* LaCrCl2F4 (space group I4/mmm), +2% biaxial strain in the (001) plane: r²SCAN+rVV10 maximum site-projected spin moment 2.560 μ_B, μ_orb of the most magnetic element -0.031 μ_B, strain energy 10.71 meV per atom, mean in-plane stress σ_∥ (positive = tensile) 3.573 GPa
* YFe2S6 (space group P-31m): DFT-HSE06 maximum site-projected spin moment 0.523 μ_B